According to r²SCAN, orthorhombic tin tungstate has a calculated minimum direct band gap of 1.58 eV. In the lab, SnWO4 (β (cubic), P213) shows a band gap of 2.7 eV (direct, approximate).
According to r²SCAN+rVV10, orthorhombic yttrium sulfide (Pnma, #62) has a bulk modulus of 87 GPa.
According to r²SCAN+rVV10, monoclinic CuCoO₂(OH)₂ (Pm, #6) has a D_calc of 5.43 g cm⁻³, an energy above the convex hull of competing phases of -6 meV/atom and a cohesion energy of 4.21 eV atom⁻¹.
According to HSE, tetragonal Na₄UO₅ (I4/m, #87) has a calculated minimum direct band gap of 4.17 eV.